[r2SCAN+rVV10] C8H20Br4N2Pb (P21/c): m_e* = 0.51 mₑ